Q: What does r2SCAN+U give for O7PVZr (space group R3)?
A: The ΔHf is -2.88 eV atom⁻¹.